Calculated properties

| Compound | Symmetry | System | Functional | Remark | Result | measured |
|---|---|---|---|---|---|---|
| WMnMoAl | F-43m | - | MACE-MPA-0 (machine-learned potential) | - | K0 188 GPa | - |
| AgC₂K | P4/mmm | - | DFT-HSE06 | - | theoretical band gap Eg 3.5 eV | - |
| SrMgZnGa2 | I-4m2 | -0.75% biaxial strain in the (110) plane | HISS | - | mean density of states in a window of roughly ±0.2 eV centred on EF 0.359 states/eV per atom; total energy per atom referenced to zero strain 0.727 meV per atom; avg. in-plane stress (+ = tension) -0.780 GPa | - |
| Al₅As₃Bi₃In | P3m1 | - | HISS | - | effective mass of electrons 0.08 m₀ | - |
| SrAg6F8 | R-3 | +1.5% uniaxial strain along [1-100] | DFT-r2SCAN | doubtful | static dielectric constant 10 | - |
| stannite Cu₂HgSe₄Sn | I4̄2m | uniaxial strain ∥ [110]: +0.5% | DFT-r2SCAN | without LO-TO splitting | ω_max(Γ) 228 cm-1 | - |
| HfNSc₂ | Immm | (001) in-plane biaxial strain of +1.2% | DFT-HSE06 | - | mean density of states in a window of roughly ±0.2 eV centred on EF 0.463 states/eV per atom; Fermi-surface average of vF 3.958 10⁵ m/s; total energy per atom referenced to zero strain 5.030 meV per atom; avg. in-plane stress (+ = tension) 3.556 GPa | - |
| ordered Ba₀.₂₅Ca₀.₇₅ZnGe | C2/m | under uniaxial strain of -2.4% in the [001] direction, other dimensions fixed | PET-OMAD-S (machine-learned potential) | - | frequency of the lowest Γ-point optical mode (negative values denote imaginary frequencies) 49.07 cm-1 | - |
| Cd2GeTe4 | I-4 | - | DFT (LDA) | - | enthalpy of formation -0.2 eV atom⁻¹ | - |
| O₂SSeSnSr₂ | Cm | - | SevenNet-l3i5 (machine-learned potential) | - | transverse acoustic velocity vT in polycrystalline form 2.069 km/s; elastic Debye temperature θD 248.3 K | - |
| Ba₂F₆Pb | Immm | - | DD-RSH-CAM | - | theoretical Eg (direct) 9.343 eV | - |
| NbTa₂W₃ | Cmm2 | - | DFT-HSE06 | - | mean density of states in a window of roughly ±0.2 eV centred on EF 0.623 states/eV per atom | - |
| Ge₃O₈Ti | P2/m | - | PET-OMAD-S (machine-learned potential) | - | GH 125.0 GPa; polycrystalline Young's modulus (Hill) 316.3 GPa; VRH Poisson's ratio 0.265; polycrystalline P-wave velocity 8.319 km/s; transverse acoustic velocity vT in polycrystalline form 4.706 km/s; elastic Debye temperature θD 731.9 K | - |
| BaPdSr₃ | Pm3̄m | - | DFT-PBEsol | - | average volume per atom 44 Å³/atom | - |
| RbNa2H3 | Immm | +0.75% uniaxial strain along [001] | DFT-HSE06 | - | average volume per atom 19 Å³/atom | - |
| FeNb₂PtSn₂ | I4̄2d | (100) in-plane biaxial strain of -1.5% | PET-OMat-S (machine-learned potential) | - | average volume per atom 19 Å³/atom | - |
| TeZr₂ | P3̄m1 | - | DFT-HSE06 | - | frequency of the lowest Γ-point optical mode (negative values denote imaginary frequencies) 137.5 cm-1 | - |
| Ag₂Al₂La | I4/mmm | under 1.5 GPa pressure | AM05 | - | mean density of states in a window of roughly ±0.2 eV centred on EF 0.627 states/eV per atom | - |
| Se₆Sn₂Zr | R3̄ | (0001) in-plane biaxial strain of -3.6% | r2SCAN+D3(BJ) | without LO-TO splitting | ω_max(Γ) 274 cm-1 | - |
| aluminum niobate (AlNbO₄) | F4̄3m | keeping the AlVO₄ lattice | DFT-HSE06 | - | nearest-neighbor distance averaged over all atoms 1.678 Å; avg. NN distance at the Nb site (4 neighbors) 1.772 Å | - |
| GeSi3 | P-6m2 | on the lattice of SnSi3 | DFT-r2SCAN | - | frequency of the lowest Γ-point optical mode (negative values denote imaginary frequencies) 76.94 cm-1 | - |
| Al₂Ga₂N₃P | Cmm2 | - | mBEEF | - | theoretical band gap Eg 0.5 eV | - |
| LuN₂OTa | Pmc2₁ | - | DFT-PBEsol | - | average volume per atom 12 Å³/atom | - |
| YNiAl2 | P4/mmm | - | LAK | - | mean density of states in a window of roughly ±0.4 eV centred on EF 0.632 states/eV per atom | - |
| ordered PbSe₀.₅S₀.₂₅Te₀.₂₅ | Cm | - | DFT-PBEsol | - | theoretical band gap Eg 0.3 eV | - |
| CsTlY2Se4 | P-6m2 | - | PET-OMAD-S (machine-learned potential) | - | GH 21.83 GPa; polycrystalline Young's modulus (Hill) 55.39 GPa; elastic stiffness constant C11 65.51 GPa; elastic stiffness constant C12 24.67 GPa; elastic stiffness constant C13 26.35 GPa; elastic stiffness constant C33 73.75 GPa | - |
| SrHg2Sn2 | I4/mmm | - | rev-vdW-DF2 | without LO-TO splitting | ω_max(Γ) 133 cm-1 | - |
| Au₂MgScSi₂ | P6̄m2 | - | OFR2 | - | enthalpy of formation -0.6 eV atom⁻¹ | - |
| Cu₃Ni₃Sn₂ | Fmmm | +3% (100) biaxial strain, out-of-plane dimension fixed | DFT-HSE06 | - | mean density of states in a window of roughly ±0.2 eV centred on EF 0.393 states/eV per atom; total energy per atom referenced to zero strain 19.18 meV per atom; avg. in-plane stress (+ = tension) 7.036 GPa | - |
| half-Heusler AsCoZr | - | - | DFT-PBEsol | - | static dielectric constant 27 | - |
| rock-salt scandium monosulfide | Fm3̄m | uniaxial strain ∥ [110]: +2.4% | r2SCAN-L | - | mean density of states in a window of roughly ±0.2 eV centred on EF 0.547 states/eV per atom; Fermi-surface average of vF 6.908 10⁵ m/s; total energy per atom referenced to zero strain 3.726 meV per atom; uniaxial tensile stress (negative in compression) 2.803 GPa | - |
| fluorite calcium fluoride | - | uniaxial strain ∥ [110]: +1.5% | DFT-r2SCAN | - | theoretical band gap Eg 8.0 eV | unstrained CaF2 (Fm-3m): band gap = 12.0 eV (approximate value) |